DFT results

Within r2SCAN with semicore states, an O atom (bonded to 2 In, 1 Ga and 1 Zn at 1.95 to 2.37 Å) in amorphous InGaZnO4 (cooled at 3 K/ps) (defect-free, quenched sample 1) (remark: such values missed their lab check; a learned potential made the glass) is found to have a quadrupole coupling C_Q of ¹⁷O of 1.51 MHz. Within HISS + transition-state theory with a kT/h prefactor, an O vacancy near the amorphous-Al2O3/bixbyite-In2O3(001) interface (0.0 Å into the bixbyite In2O3 from interface 1, total charge +2, reaction: H in the O vacancy + H on a nearby anion → the vacancy + H2) (remark: one path at one site in one model; not checked against measurements) is found to have a log10 of the zero-point-corrected forward rate per second (at 125 °C) of -3.6, a log10 of the zero-point-corrected forward rate per second (at 400 °C) of 3.4, a log10 of the zero-point-corrected reverse rate per second (at 125 °C) of 10.8 and a log10 of the zero-point-corrected reverse rate per second (at 400 °C) of 11.9. Pb_Se in free-standing monolayer 2H-WSe2 was studied in r2SCAN+rVV10 (remark: such values missed their lab check), where its transition level above valence band (+1/0) equals 0.14 eV, its transition level below conduction band (+1/0) equals 1.56 eV, its transition level relative to the vacuum level (+1/0) equals -5.21 eV, its transition level above valence band (0/-1) equals 1.21 eV, its transition level below conduction band (0/-1) equals 0.49 eV and its transition level relative to the vacuum level (0/-1) equals -4.13 eV. Within HSE06-D3(BJ)//r2SCAN+rVV10, the reaction SiCl2(g) + H* → SiHCl2* (insertion in a surface bond) at a surface C atom on 4H-SiC(000-1) covered with H (0.98 nm² slab cell) (remark: not checked against measurements) is found to have an activation barrier (from the adsorbed state) of 1.79 eV, a transition-state energy (relative to the separated reactants) of 1.26 eV, a reverse barrier of 3.51 eV and an overall barrier (largest rise from any state to a later one) of 1.79 eV. Within a collision-limit estimate on CCSD(T)//PBE0-D3(BJ) with Lindemann falloff, the gas-phase reaction SiCl3N(C(CH3)(NCH3))(CH3) → SiCl3NC(CH3)(NCH3) + CH3 (remark: not checked against measurements) is found to have a log10 of an upper bound on the rate constant in s⁻¹ (300 °C, in 100 Pa of N2) of -13.0. the reaction Ir(acac)(CO)2(g) + 10 H2O(g) → Ir(s) + 7 CO2(g) + 27/2 H2(g) (acac: acetylacetonate) was studied in ωB97M-V with measured sublimation enthalpies (remark: this method missed its lab check), where its reaction enthalpy at 298 K equals 3.66 eV. F on O's site next to a vacancy of O in HfO2 (Pca21) (in its lowest form at each charge) was studied in HSE (remark: not checked against measurements), where its lowest principal value of the elastic dipole (positive if it expands the crystal) (charge +1, Fermi level at the valence band top) equals -6.1 eV, its middle principal value of the elastic dipole (positive if it expands the crystal) (charge +1, Fermi level at the valence band top) equals -2.7 eV and its highest principal value of the elastic dipole (positive if it expands the crystal) (charge +1, Fermi level at the valence band top) equals 2.6 eV. Within transition-state theory on CCSD(T)//PBE0-D3(BJ), the gas-phase reaction CoCp(chd) + H2 → CoH(chd) + CpH (chd: 1,3-cyclohexadiene) (remark: not checked against measurements; the saddle lies below the separated products; a large T1 diagnostic; the products need a change of spin; oxidative addition wasn't searched) is found to have a log10 of the rate per molecule in s⁻¹ under 100 Pa of the co-reactant (200 °C) of -19.0, a log10 of the rate per molecule in s⁻¹ under 100 Pa of the co-reactant (300 °C) of -15.0 and a log10 of the rate per molecule in s⁻¹ under 100 Pa of the co-reactant (400 °C) of -12.3. Within GGA-PBEsol, Be-substituted polar orthorhombic ZrO2 with Be on 9.38% of cation sites and 4.69% of the O sites vacant to compensate it (relaxed lattice parameters and positions (zero stress), one Zr29Be3O61 SQS, no configurational averaging) (remark: not checked against measurements; a more distorted form of the stress-free polar phase is lower) is found to have a Hill bulk modulus of 188 GPa and a Hill shear modulus of 80 GPa. Within HSE, the Mg_Si–C_O pair in alpha-quartz SiO2 (P3221) (charge 0, spin 1, about C1 symmetry, nucleus: C with 1 O at 1.35 Å and 1 Si at 1.84 Å, part of the defect and with the most spin) (remark: the ground state is unsure) is found to have a principal ¹³C hyperfine value (smallest in size) of 112 MHz, a principal ¹³C hyperfine value (middle in size) of 222 MHz, a principal ¹³C hyperfine value (largest in size) of 237 MHz and a core-polarization part of the isotropic ¹³C hyperfine coupling of -83.4 MHz. Within HSE06 ΔSCF on r2SCAN geometries, an In atom (with a share of the trapped electrons; neighbours O at 2.07, 2.17 and 2.24 Å; nearest metal In at 2.91 Å; 1.82 Å from the defect) at an O vacancy (charge 0; the missing O was bonded to 2 In, 1 Ga and 1 Zn; nearest metals In at 1.8 Å, In at 1.9 Å, Ga at 2.2 Å, Zn at 2.5 Å and Ga at 3.6 Å) in amorphous In-Ga-Zn oxide (In:Ga:Zn = 1:3:2) (remark: not checked against measurements; a learned potential made the glass) is found to have a core-level In 3d binding-energy shift (relative to its element's mean in the defect-free film) of -0.47 eV. Within HSE06 on r2SCAN geometries, an In atom (with a share of the trapped electrons; neighbours O at 2.10, 2.21, 2.27, 2.30 and 2.36 Å; nearest metal In at 2.75 Å; 2.64 Å from the defect) at interstitial H (charge -1; as a hydroxyl; nearest metals Zn at 2.6 Å, In at 2.6 Å, Zn at 3.0 Å, In at 3.0 Å and In at 3.2 Å) in amorphous In-Ga-Zn-O (In:Ga:Zn = 5:1:3) (remark: such values missed their lab check, which had only other elements; a learned potential made the glass; it may ionize in a larger cell; metals trap two of the electrons, and in HSE06 such forms are almost never as stable as charge +1; includes a lasting rearrangement of the glass) is found to have a quadrupole coupling C_Q of ¹¹⁵In of -274 MHz and a field-gradient asymmetry η of 0.61. an O-O dimer formed by self-trapped holes (peroxide, defect charge +2) in a-In2O3 (in the few-Å vicinity of a VBM O atom, initially threefold coordinated by In (2.06, 2.10, 2.12 Å)) was studied in r²SCAN (remark: a learned potential made the glass; not checked against measurements, and a related check on crystals missed; a single hole may be bound too weakly; one site in one model; includes a lasting rearrangement of the glass; the holes would rather be in the valence band), where its transition level below conduction band (+2/+1) equals 1.02 eV and its transition level above valence band (+2/+1) equals -0.10 eV. gaseous GeMe3(OAc) (name: (acetato)trimethylgermane) was studied in ωB97M-V//ωB97X-D3(BJ), where its change in the cation's energy on relaxing from the neutral's geometry equals -1.01 eV. An O atom (bonded to 2 In and 1 Zn; 3.22 Å from the defect) at an O vacancy (charge 0; the missing O was bonded to 1 In, 1 Ga and 2 Zn; nearest metals Ga at 1.7 Å, Zn at 1.8 Å, Zn at 1.9 Å, In at 2.6 Å and Ga at 3.3 Å) in amorphous In-Ga-Zn oxide (In:Ga:Zn = 3:1:2) was studied in r²SCAN (remark: such values missed their lab check; a learned potential made the glass), where its quadrupole coupling C_Q of ¹⁷O equals 4.55 MHz and its field-gradient asymmetry η equals 0.24. an isolated slab of 4 cation layers cleaved from bulk rutile GeO2 (P42/mnm) along the (110) plane (2×1 supercell, 5 H2O adsorbed on each surface per 36 Å² cell) was studied in PBEsol on r2SCAN+rVV10 geometries (remark: the same calculation in r2SCAN+rVV10 missed its lab check), where its surface energy (mean of both faces, relative to the crystal and free H2O at 0 K) equals -1.1 J/m2 and its energy change from the bare film (per H2O taken up, negative if favorable) equals -0.948 eV.